{"formula": "Ba2VSi2O8", "sg": "P4bm, tetragonal", "xc": "r2SCAN+U, for one domain at 0 K", "size of the longitudinal piezoelectric coefficient d along c [pC/N]": 7.8}
{"formula": "Nd3AlO6", "sg": "Cmc21", "xc": "r2SCAN, for one domain at 0 K", "size of the longitudinal piezoelectric coefficient d along c [pC/N]": 0.8}
{"formula": "In2S3", "sg": "I4_1md, tetragonal", "xc": "r2SCAN+rVV10, for one domain at 0 K", "size of the longitudinal piezoelectric coefficient d along c [pC/N]": 5.7}
{"formula": "ordered Hg0.25Zn0.75Te", "sg": "I-42m, tetragonal", "xc": "r2SCAN+rVV10, for one domain at 0 K", "size of the longitudinal piezoelectric coefficient d along c [pC/N]": 0.0}
{"formula": "Mg3MnSe4", "sg": "P-43m, cubic", "xc": "r2SCAN+rVV10, for one domain at 0 K", "size of the longitudinal piezoelectric coefficient d along c [pC/N]": 0.0}
{"formula": "Bi24Ta2O41", "sg": "P222, orthorhombic", "xc": "r2SCAN, for one domain at 0 K", "size of the longitudinal piezoelectric coefficient d along c [pC/N]": 0.0}
{"formula": "Mg2SeS", "sg": "P-4m2", "xc": "r2SCAN+rVV10, for one domain at 0 K", "size of the longitudinal piezoelectric coefficient d along c [pC/N]": 0.0}
{"formula": "Cu2MnSiS4", "sg": "I-4, tetragonal", "xc": "r2SCAN, for one domain at 0 K", "size of the longitudinal piezoelectric coefficient d along c [pC/N]": 0.0}
{"formula": "GeS2", "sg": "I-42d, tetragonal", "xc": "r2SCAN, for one domain at 0 K", "size of the longitudinal piezoelectric coefficient d along c [pC/N]": 0.0}
{"formula": "Zn2InPN4", "sg": "Pmn21", "xc": "r2SCAN, for one domain at 0 K", "size of the longitudinal piezoelectric coefficient d along c [pC/N]": 3.9}
{"formula": "CrTiSbO6", "sg": "P4_2nm, tetragonal", "xc": "r2SCAN+U, for one domain at 0 K", "size of the longitudinal piezoelectric coefficient d along c [pC/N]": 1.3}
{"formula": "La3Ga5ZrO14", "sg": "P321, trigonal", "xc": "r2SCAN, for one domain at 0 K", "size of the longitudinal piezoelectric coefficient d along c [pC/N]": 0.0}